Computed values

compound & space group & functional & result \\
\hline
trigonal InVF6 & P-31c & r2SCAN+U & n-type DOS effective mass 22 m0; electron effective density of states (Nc) at 300 K 2.5e+21 cm⁻³; splitting between the lowest CB and the next like-spin CB 0.00 eV; separation between Ec↑ and Ec↓ 1.22 eV; hole mass 31 m0; m*_DOS,h 24 m0 \\
orthorhombic Sc2ZrP3 & Pnma & DFT-r2SCAN & interband ε2 averaged over 800–2500 nm 9.7 \\
ScZr2Ru2 & Cmcm & DFT-r2SCAN & reflectance at 450 nm 48 %; reflectance at 550 nm 52 %; reflectance at 633 nm 55 %; reflectance at 650 nm 55 % \\
Sr2CuAgSb2 & P-6m2 & r2SCAN+rVV10 & bulk modulus K 52 GPa \\
tetragonal Sr2CaPd3Bi4 & P-4m2 & r2SCAN+rVV10 & Fermi-level density of states 0.51 per eV per atom \\
monoclinic Eu5Pd2 & C2/c & DFT-r2SCAN & average volume of europium atoms by Bader partitioning 29.0 Å^3; average volume of palladium atoms by Bader partitioning 38.4 Å^3 \\
rhombohedral Sr2AsI & R-3m & r2SCAN + spin-orbit coupling & Eg (r2SCAN+SOC) 1.68 eV \\
tetragonal Sr2ZrIr4Ge3 & P-4m2 & DFT-r2SCAN & ΔEf -0.7 eV per atom \\